Crystal; System; Theory; Remark; Result
bare Ru(0001); "band of the C-H stretch of CH3 bonded to C (the higher in wavenumber of 2 such; one mode per cell) at the reacting site after the step AlMe2(OiPr) → AlMe(OiPr)* + Me*, 1.0 nm² cell"; rev-vdW-DF2; the product may have lower forms; average length of the stretching bonds 1.103 angstrom
gas-phase ligand exchange SiH(N(CH3)2)3 + SiH2Cl2 → SiHCl(N(CH3)2)2 + SiH2ClN(CH3)2; -; transition-state theory with Eckart tunneling on ωB97M-V//ωB97X-D3(BJ); "not checked against measurements; part of the path wasn't followed, so the barrier may be higher"; "log10 of the reaction efficiency k/k_coll at 100 °C in the high-pressure limit -12.5; log10 of the reaction efficiency k/k_coll at 200 °C in the high-pressure limit -11.3; log10 of the reaction efficiency k/k_coll at 300 °C in the high-pressure limit -10.5; log10 of the reaction efficiency k/k_coll at 400 °C in the high-pressure limit -9.9"
rhombohedral aluminium trifluoride; lead at the aluminum position (Pb_Al); r²SCAN with HSE06 band edges; this method missed its lab check; "most positive thermodynamically stable charge state 1 e; lower end of the stable charge-state range -1 e"
bare (111)-oriented aluminum surface; "surface Al atom (bonded to 9 Al, and to W of the adsorbate; 0.1 Å below the adsorbate-free surface's top heavy atom) beside intact adsorbed WCl5, surface coverage 0.91 nm⁻²"; r²SCAN ΔSCF on r²SCAN+rVV10 geometries; "its lab check passed, but had no case like this; may be in another magnetic state"; "Al 2p3/2 BE (vs. E_F, one-point calibration to experiment) 71.95 eV; Al 2p3/2 core-level shift with respect to the substrate line -0.70 eV; Al 2p3/2 CLS in the initial-state approximation, relative to the substrate peak -0.50 eV; ΔBE_final(Al 2p3/2) vs. substrate peak -0.20 eV"
Ru in place of one Ti atom 4.2 Å below the Si-terminated C49-TiSi2(021) surface; axes a < c < b; r²SCAN+rVV10 on rescaled rev-vdW-DF2 geometries; "the same calculation in rev-vdW-DF2 missed its lab check on pure metals; the real surface would probably be partly covered by its own adatoms"; "Ru-for-Ti substitution energy vs. solid ruthenium and titanium 1.81 eV; E_segr from a like site at 4.5 Å depth to this site (negative if exothermic) -0.06 eV"
diamond(111), with one H on each top C atom; etch step (*C)3CH + CH3(g) → (*C)3C• + CH4(g) (CH3• taking H), 0.88 nm² cell; HSE06-D3(BJ)//r²SCAN+rVV10; its k-points omit Γ, so the gap may be too wide; vacuum-aligned lowest unoccupied level of the product slab, free of gaseous products -1.50 eV
zinc-blende aluminium antimonide; vanadium at the aluminum position; DFT-HSE06; "spin-orbit coupling matters here, and is left out; less sure for a partly filled d or f shell; this method missed its lab check"; "transition level ε(−/0) measured from the VBM 0.95 eV; transition level ε(−/0) measured down from the CBM 0.80 eV"
the reaction Rh(Me-amd)(CO)2* → Rh(Me-amd)(CO)* + CO* on Rh(111) precovered with 7.6 CO per nm²; 1.57 nm² cell, Me-amd: N,N'-dimethylacetamidinate; rev-vdW-DF2; this method missed its lab check on clean surfaces' barriers; "barrier height from the adsorbed reactant to the transition state 0.13 eV; difference in gas-referenced transition-state energy between the covered and clean surfaces (covered − clean) 0.86 eV"
hydroxylated α-Al2O3(0001), with 15.3 bridging OH per nm²; "band of the bend of OH bonded to two Al (the 3rd highest in wavenumber of 4 such; 2 modes per cell) at the reacting site before the step Ru(chd)(CO)3 → Ru(chd)(CO)2* + CO (chd = 1,3-cyclohexadiene), 1.4 nm² cell"; r²SCAN+rVV10; "such values missed their lab check in r2SCAN+rVV10; less sure, as it couples to atoms that were held"; "intensity-weighted mean harmonic frequency 809 cm⁻¹; harmonic frequency with H replaced by D 639 cm⁻¹"
bond scission in HCOOH* to give HCO* and OH* on Mo(110) with a pre-existing CH2CHCHCH2 adlayer of density 1.8 nm⁻²; supercell area of 1.12 nm²; harmonic transition-state theory on rev-vdW-DF2; "this method missed its lab check on clean surfaces' barriers; the layer has a lower arrangement that the search missed"; "lg(k_fwd/s⁻¹) at 200 °C 11.6; lg(k_fwd/s⁻¹) at 300 °C 11.9; lg(k_fwd/s⁻¹) at 400 °C 12.2; log10 k_b (s⁻¹ per site, unit coverages) at 300 °C -2.1"
Ta(110) with one Ta atom 2.2 Å below the surface replaced by Nb; -; r²SCAN+rVV10 on rescaled rev-vdW-DF2 geometries; the same calculation in rev-vdW-DF2 missed its lab check on pure metals; "Nb-for-Ta substitution energy vs. solid niobium and tantalum 0.01 eV; E_segr from a like site at 4.6 Å depth to this site (negative if exothermic) 0.01 eV"
amorphous oxide of Ga and Zn in the atomic ratio 5:1; Ga atom (bonded to 4 O at 1.82 to 1.90 Å), pristine structure from quench run 6; HSE06 on r²SCAN geometries; "such values missed their lab check; a learned potential made the glass"; ⁷¹Ga C_Q -13.9 MHz
amorphous InGaZnO_x (In/Ga/Zn molar ratio 3/1/1); "O atom (neighbours Ga at 1.84 Å (which has 4 O), Zn at 2.04 Å (5 O), Zn at 2.17 Å (4 O), In at 2.22 Å (4 O); 2.71 Å from the defect) at an O vacancy (charge 0; the missing O was bonded to 2 In and 2 Zn; nearest metals In at 1.6 Å, In at 1.8 Å, Zn at 2.3 Å, Zn at 2.5 Å and Zn at 3.2 Å)"; DFT-r2SCAN; "such values missed their lab check; a learned potential made the glass; includes a lasting rearrangement of the glass"; "¹⁷O quadrupolar coupling constant C_Q -4.79 MHz; asymmetry parameter η of the electric field gradient tensor 0.78"
aqueous cleavage of the Si-C bond of SiF3-CH=CH2 (a cluster model of a low-k film, as made or after a plasma) by F⁻; plus 3 explicit H2O, etchant conc. 1 M, proceeding associatively on a path other than the lowest found; r²SCAN-D4/SMD//B3LYP-D4; "this method missed its lab check; rough, as a constrained structure stands in for a saddle"; Gibbs free energy barrier at 25 °C (largest rise from the reactants or any preceding minimum) 100.1 kJ mol⁻¹
the reaction HCl* → Cl* + H* on Al-terminated NiAl(100); -; RPBE//rev-vdW-DF2; "probably too high; no saddle, as the path falls straight to the products; a reactant or product has no intact minimum"; highest energy on the proposed pathway, relative to the vapour-phase reactant -0.12 eV
F-43m phase of SiGe with Se-for-Ge substitution at 6.25% of the Ge positions (doping level 1.5×10²¹ cm⁻³); ordered alloy, neutral dopants in a periodic supercell, undoped r2SCAN lattice parameters, without SOC; LAK on r²SCAN geometries; "not checked against measurements; its carriers are neither clearly free nor bound"; "calculated in-gap impurity band centroid above the valence band edge 1.11 eV; calculated energy of the in-gap impurity band bottom with respect to the valence band edge 0.63 eV; calculated top of the impurity band in the band gap, measured from the valence band maximum 1.29 eV; occupancy of the in-gap impurity band 99 %; Se contribution to the impurity band in the band gap 15 %; proportion of the impurity-induced gap states on the selenium atom's nearest neighbours 39 %"